Calculated properties

According to r2SCAN, Li3Sc3ZrS8 (space group R-3m) has a field gradient Vzz (Li) of 0.015 ×10²¹ V/m², a field gradient's asymmetry (Li) of 0.70, a quadrupole coupling size (Li) of 0.014 MHz, a highest NQR line (Li) of 0.008 MHz, a field gradient Vzz (Sc) of 0.063 ×10²¹ V/m² and a field gradient's asymmetry (Sc) of 0.72.
At the r2SCAN+rVV10 level, CdRb2S4Th (space group P2/m, no. 10) shows a field gradient Vzz (Cd) of 5.66 ×10²¹ V/m², a field gradient's asymmetry (Cd) of 0.54, a field gradient Vzz (Th) of 14.0 ×10²¹ V/m², a field gradient's asymmetry (Th) of 0.16, a quadrupole coupling size (Th) of 1054 MHz and a highest NQR line (Th) of 315 MHz.
According to r2SCAN, GaNi14Zn (space group Amm2, no. 38) has a field gradient Vzz (Zn) of 2.88 ×10²¹ V/m², a field gradient's asymmetry (Zn) of 0.38, a quadrupole coupling size (Zn) of 8.49 MHz, a highest NQR line (Zn) of 2.48 MHz, a field gradient Vzz (Ga) of 3.09 ×10²¹ V/m² and a field gradient's asymmetry (Ga) of 0.40.
At the r2SCAN+rVV10 level, AsBaRu (space group P4/nmm, no. 129) shows a field gradient Vzz (Ba) of -11.6 ×10²¹ V/m², a field gradient's asymmetry (Ba) of 0.00, a quadrupole coupling size (Ba) of 66.1 MHz, a highest NQR line (Ba) of 33.1 MHz, a field gradient Vzz (Ru) of 3.31 ×10²¹ V/m² and a field gradient's asymmetry (Ru) of 0.00.
At the r2SCAN+rVV10 level, C8H16CuN4O2 (space group P-1, no. 2) shows a field gradient Vzz (Cu) of -4.82 ×10²¹ V/m², a field gradient's asymmetry (Cu) of 0.30, a quadrupole coupling size (Cu) of 25.6 MHz and a highest NQR line (Cu) of 13.0 MHz.
According to r2SCAN, O6PbRh2Tl2 (space group C2/m, no. 12) has a field gradient Vzz (Tl) of -11.2 ×10²¹ V/m², a field gradient's asymmetry (Tl) of 0.49, a field gradient Vzz (Pb) of 26.8 ×10²¹ V/m², a field gradient's asymmetry (Pb) of 0.06, a field gradient Vzz (Rh) of -2.65 ×10²¹ V/m² and a field gradient's asymmetry (Rh) of 0.09.
At the r2SCAN+rVV10 level, Ba2Bi4In2Y (space group C2/m, no. 12) shows a field gradient Vzz (In) of 7.27 ×10²¹ V/m², a field gradient's asymmetry (In) of 0.93, a quadrupole coupling size (In) of 136 MHz and a highest NQR line (In) of 20.9 MHz.
At the r2SCAN+rVV10 level, C7H8CuIN2O2 (space group P-1, no. 2) shows a field gradient Vzz (Cu) of -5.83 ×10²¹ V/m², a field gradient's asymmetry (Cu) of 0.12, a quadrupole coupling size (Cu) of 31.0 MHz, a highest NQR line (Cu) of 15.5 MHz, a field gradient Vzz (I) of 26.3 ×10²¹ V/m² and a field gradient's asymmetry (I) of 0.45.
According to r2SCAN+rVV10, C14H16N2S (space group P-1, no. 2) has a field gradient Vzz (S) of 17.3 ×10²¹ V/m², a field gradient's asymmetry (S) of 0.85, a quadrupole coupling size (S) of 29.0 MHz and a highest NQR line (S) of 16.2 MHz.
According to r2SCAN, Ba4LaO12Sn3 (space group Im-3m, no. 229) has a field gradient Vzz (Ba) of 4.99 ×10²¹ V/m², a field gradient's asymmetry (Ba) of 0.00, a quadrupole coupling size (Ba) of 28.5 MHz, a highest NQR line (Ba) of 14.2 MHz, a field gradient Vzz (La) of 0.00 ×10²¹ V/m² and a field gradient Vzz (Sn) of -19.5 ×10²¹ V/m².
According to r2SCAN+rVV10, Ag2Cs3I7 (space group I4/mmm, no. 139) has a field gradient Vzz (Ag) of -0.81 ×10²¹ V/m² and a field gradient's asymmetry (Ag) of 0.00.
According to r2SCAN, MgZrAl (space group P-62m) has a field gradient Vzz (Mg) of 0.48 ×10²¹ V/m², a field gradient's asymmetry (Mg) of 0.77, a quadrupole coupling size (Mg) of 2.31 MHz, a highest NQR line (Mg) of 0.634 MHz, a field gradient Vzz (Zr) of -11.9 ×10²¹ V/m² and a field gradient's asymmetry (Zr) of 0.05.
According to r2SCAN+rVV10, At5Ba5Bi (space group C2/m, no. 12) has a field gradient Vzz (Bi) of 10.8 ×10²¹ V/m², a field gradient's asymmetry (Bi) of 0.86, a quadrupole coupling size (Bi) of 110 MHz and a highest NQR line (Bi) of 17.2 MHz.
According to r2SCAN+rVV10, AsSc3Te3 (space group P6_3/m, no. 176) has a field gradient Vzz (Sc) of 1.39 ×10²¹ V/m², a field gradient's asymmetry (Sc) of 0.97, a quadrupole coupling size (Sc) of 7.37 MHz, a highest NQR line (Sc) of 1.42 MHz, a field gradient Vzz (As) of 4.49 ×10²¹ V/m² and a field gradient's asymmetry (As) of 0.00.
According to r2SCAN+rVV10, Br4NaSe (space group P-1, no. 2) has a field gradient Vzz (Na) of -0.38 ×10²¹ V/m², a field gradient's asymmetry (Na) of 0.30, a quadrupole coupling size (Na) of 0.959 MHz, a highest NQR line (Na) of 0.487 MHz, a field gradient Vzz (Se) of -46.3 ×10²¹ V/m² and a field gradient's asymmetry (Se) of 0.05.
According to r2SCAN, MgScY (space group Cmcm, no. 63) has a field gradient Vzz (Mg) of -0.11 ×10²¹ V/m², a field gradient's asymmetry (Mg) of 0.86, a quadrupole coupling size (Mg) of 0.516 MHz and a highest NQR line (Mg) of 0.140 MHz.